Computed values

ZrSn2O6 (space group P-31m) by DFT (r2SCAN) -> electron effective mass 0.40 electron masses